Simulation summary

LiKSe [P4/nmm, #129] by r²SCAN -> band gap pressure coefficient 160 meV/GPa, calculated ∂Eg/∂(ln V) -4.24 eV, calculated aV (lowest direct gap) -4.42 eV, bulk modulus (K) 26.4 GPa
Au₂MgF₁₂ [C2/c, #15] by r²SCAN -> band gap pressure coefficient -1.5 meV/GPa, calculated ∂Eg/∂(ln V) 0.04 eV, calculated aV (lowest direct gap) 0.04 eV, bulk modulus (K) 28.1 GPa